Calculated properties

| Crystal | Space group | Case | Theory | Remark | Result |
|---|---|---|---|---|---|
| Sb2SnZn2 | I4cm | (100) slab, film 12.5 angstroms in thickness | DFT-r2SCAN | - | DOS near EF (about ±0.2 eV) 0.330 states/eV per atom |
| SSeSn | P3m1 | P dopant on a Se site (site 4 of 4), P doping level: 8.33% | Hartree-Fock | doubtful | total spin moment ms of the cell 0.000 Bohr magnetons; highest spin magnetic moment among all atomic sites 0.000 Bohr magnetons |